DFT results

When a neutral Au vacancy in Ca4PdAu2Ag in R-3m, rhombohedral (supercell of 32 atoms) is calculated with v2-sregTM, the D(E) averaged from about 0.4 eV below to about 0.4 eV above EF is 0.564 states/eV per atom.
When TaWS4 in Pmmn is calculated with rev-vdW-DF2, the D(E) averaged from about 0.4 eV below to about 0.4 eV above EF is 0.449 states/eV per atom.
When MgScIr2Ga2 in P-3m1, trigonal is calculated with hybrid DFT (HSE06), the D(E) averaged from about 0.2 eV below to about 0.2 eV above EF is 0.187 states/eV per atom.
When the (010) face of FePd6Au5 in Cmmm, orthorhombic (t_film = 17.9 Å) is calculated with EAM (force field), the surface formation energy is 1.35 J/m^2.
We ran DFT (PBEsol) on the (10-10) face of SrAu3 in R-3m, rhombohedral (t_film = 12.1 Å) and found that its D(E) averaged from about 0.2 eV below to about 0.2 eV above EF is 0.292 states/eV per atom.
We ran HISS on Li at the Pd position in Y3PdAg2 in P-3m1, trigonal (on 1 of 6 sublattice sites) and found that its D(E) averaged from about 0.4 eV below to about 0.4 eV above EF is 0.549 states/eV per atom.
When the (110) face of MgBeSe2 in I-42d, tetragonal (t_film = 6.0 Å) is calculated with MS1 (remark: doubtful: it includes the strain energy of another functional's geometry), the surface formation energy is 0.50 J/m^2.
We ran DFT-LDA on Cs2MnSe2 in Ibam, orthorhombic (remark: not the ground state) and found that its calculated widest DOS gap near the Fermi level EF is 1.201 eV and its calculated E_gap (HOMO-LUMO) is 1.201 eV.
We ran HISS+SOC on a (11-20) film of Y3C (about 7 Å thick, with Sc for the outermost Y) and found that its calculated VBM–CBM gap is 0.00 eV.
We ran hybrid DFT (HSE06) on a neutral Ge vacancy (6-fold site) in Ga6Ge5 in R-3c, rhombohedral (44-atom simulation cell, Ga-rich chemical potentials) (remark: doubtful: it includes the strain energy of another functional's geometry) and found that its E_form is 1.60 eV.
We ran hybrid DFT (HSE06) on a (110) film of ordered Sr0.5Ca0.5Ag (~11 Å thick, outermost Ca replaced by Mg) (remark: doubtful) and found that its D(E) averaged from about 0.2 eV below to about 0.2 eV above EF is 0.400 states/eV per atom.
When Zr3ZnN in Cmcm, orthorhombic is calculated with hybrid DFT (HSE06), the D(E) averaged from about 0.4 eV below to about 0.4 eV above EF is 0.506 states/eV per atom.
We ran DFT (PBEsol) on the (11-20) face of SrZn2F6 in P-31m, trigonal (t_film = 10.6 Å) and found that its VBM depth below vacuum is 7.73 eV.
When Al at the Si position in CaFe2Si2 in I4/mmm, tetragonal (on 1 of 10 sublattice sites) is calculated with DFT (r2SCAN), the D(E) averaged from about 0.4 eV below to about 0.4 eV above EF is 0.501 states/eV per atom, the spin polarization P close to the Fermi level is 7.75 %, the net spin magnetization integrated over the cell is 19.31 μ_B and the maximum site-projected spin moment is 2.221 μ_B.
We ran DFT (PBEsol) on the (100) face of VWMoGe6 in Fmm2, orthorhombic (t_film = 7.0 Å) and found that its calculated VBM–CBM gap is 0.00 eV.
When the (10-11) face of Ni2AuIn4 in R-3m, rhombohedral (t_film = 10.7 Å) is calculated with DFT (r2SCAN), the surface formation energy is 0.86 J/m^2.
We ran DFT (PBEsol) on Rh2CoCu2Al5 in Amm2 and found that its net magnetization is 0.02 μB/atom.
We ran DFT (r2SCAN) on RuWNiCuAl4 in Fmm2 and found that its E_f is -0.39 eV atom⁻¹.
When Hf2NiGeSi in C2/m, monoclinic is calculated with DFT (PBEsol), the D(E) averaged from about 0.2 eV below to about 0.2 eV above EF is 0.526 states/eV per atom, the modulus of rigidity (Hill average) is 85.21 GPa, the aggregate Young's modulus Y (VRH) is 218.8 GPa, the polycrystalline Poisson's ratio ν (Hill average) is 0.284, the longitudinal acoustic velocity (polycrystalline average) is 5.077 km s⁻¹ and the polycrystalline transverse sound velocity is 2.788 km s⁻¹.
We ran HISS on the (10-10) face of La3Pt2CuIn3 in P-62m, hexagonal (t_film = 13.3 Å) and found that its calculated VBM–CBM gap is 0.00 eV.
When the (010) face of Ca2Cu2Sn in C2/c, monoclinic (t_film = 5.6 Å) is calculated with hybrid DFT (HSE06), the D(E) averaged from about 0.4 eV below to about 0.4 eV above EF is 0.460 states/eV per atom.
We ran SevenNet-l3i5 (machine-learned potential) on Sc3Pt2 in P-3m1 and found that its bulk elastic modulus is 85 GPa.
We ran SevenNet-0 (machine-learned potential) on Sr3Al2SnGe in Imm2, orthorhombic and found that its bulk elastic modulus is 32 GPa.
When the (10-10) face of ordered ZrNi2In0.5Ga0.5 in P-3m1, trigonal (t_film = 10.8 Å) is calculated with hybrid DFT (HSE06) (remark: doubtful: it includes the strain energy of another functional's geometry), the surface formation energy is 2.15 J/m^2.